| crystal | symmetry | theory | volume [Å³/atom] |
|---|---|---|---|
| InGeF6 | R-3 | r2SCAN+rVV10 | 13.6 |